cubic boron monoarsenide (F4̄3m, no. 216), interstitial H atom, M_tot = 0 μ_B at q = +1, M_tot = 1 μ_B at q = 0 | DFT-HSE06 | transition level ε(+/0) measured from the VBM: 0.64 eV | transition level ε(+/0) measured down from the CBM: 1.19 eV
zinc-blende AlAs (F-43m), vacancy of Al, net spin 1 μB at charge -2 and 0 μB at charge -3 | DFT-HSE06 | transition level ε(2-/3-) measured from the VBM: 1.36 eV | transition level ε(2-/3-) measured down from the CBM: 0.72 eV
hafnium zirconate (HfZrO₄) (P1̄, no. 2), Sc incorporated on the Zr sublattice, ordered phase of the alloy | r²SCAN with HSE06 band edges + a polaron self-interaction correction (remark: less sure for a partly filled d or f shell; a charge may not be stable; the host's gap may be too narrow; this method missed its lab check) | transition level ε(+/0) measured from the VBM: 0.81 eV | transition level ε(+/0) measured down from the CBM: 4.57 eV | transition level ε(0/-) measured from the VBM: 0.84 eV | transition level ε(0/-) measured down from the CBM: 4.54 eV
bixbyite yttrium sesquioxide, Ge incorporated on the Y sublattice, Y site with O coordination number 6 and average bond distance 2.28 Å, supercell moment 0 μB for charge +1, 1 μB for charge 0 | DFT-HSE06 (remark: one charge is never the lowest (negative U)) | transition level ε(+/0) measured from the VBM: 4.26 eV | transition level ε(+/0) measured down from the CBM: 1.39 eV
rutile tin(IV) oxide (P4₂/mnm, no. 136), pair made of an O-site vacancy and Sb incorporated on the Sn sublattice, minimum-energy configuration at every charge state | DFT-r2SCAN (remark: the pair may not be bound; its two charges lie on unlike sites or axes; not checked against measurements) | transition level ε(3+/+) measured from the VBM: 0.70 eV | pressure coefficient of the (+3/+1) transition level relative to the valence band maximum: 1 meV/GPa | pressure coefficient of the depth of the (+3/+1) charge transition level below the conduction band edge: 53 meV/GPa
α-Al2O3 (R-3c), Ca on Al's site next to N on O's site, in its lowest form at each charge | DFT-r2SCAN (remark: the pair may not be bound; not checked against measurements) | transition level ε(-/2-) measured from the VBM: 3.42 eV | pressure coefficient of the (-1/-2) transition level relative to the valence band maximum: 12 meV/GPa | pressure coefficient of the depth of the (-1/-2) charge transition level below the conduction band edge: 37 meV/GPa
wurtzite gallium mononitride (P6₃mc, no. 186), pair made of P incorporated on the N sublattice and Ca incorporated on the Ga sublattice, M_tot = 1 μ_B at q = 0, M_tot = 0 μ_B at q = -1 | DFT-HSE06 (remark: the pair isn't bound at some charges) | transition level ε(0/-) measured from the VBM: 1.10 eV | transition level ε(0/-) measured down from the CBM: 2.11 eV
monoclinic ZrO2 (P21/c), N on O's site, on the O site with 4 Zr neighbours at a mean 2.21 Å, net spin 1 μB at charge 0 and 0 μB at charge -1, in a metastable form at charge 0 | DFT-r2SCAN (remark: one charge is never the lowest (negative U); this method missed its lab check) | transition level ε(0/-) measured from the VBM: 0.76 eV | transition level ε(0/-) measured down from the CBM: 3.39 eV